Ir(111), with a quarter layer of O in fcc hollows (2×2), band of the antisymmetric Ru-C stretch of CH bonded to two C and Ru (mixed with the skeletal bend at Ru bonded to 10 C; skeletal bend at C bonded to three C and Ru; the higher in wavenumber of 2 such; one mode per cell) at the reacting site after the step Ru(EtCp)2 → C14H17Ru* + H* (Ru(EtCp)2 dissociates at a C-H bond of an ethyl's CH3), 1.0 nm² cell by r2SCAN+rVV10 (remark: such values missed their lab check in r2SCAN+rVV10; the product may have lower forms) => harmonic frequency 448 cm⁻¹, ν̃_harm with H replaced by ²H 422 cm⁻¹